Computed values

When a surface Al atom (bonded to F and 3 O; 1.6 Å below the adsorbate-free surface's top heavy atom) beside intact adsorbed ClF3 on amorphous Al2O3 with a surface fluorine density of 7.2 nm⁻² (at a coverage of 0.90/nm²) is calculated with PBEsol ΔSCF on r²SCAN+rVV10 geometries (remark: its lab check passed, but had no case like this; one small patch, and a learned potential made the glass; the surface is metastable, as it has a lower form; partly dissociated, with a bond stretched by over 18%; its calibration, in a metal, may not carry over; a bond of the surface opens), the Al 2p3/2 core-electron binding energy (CEBE) from the adsorbate-free substrate's vacuum level on a scale anchored to one measured line is 80.82 eV.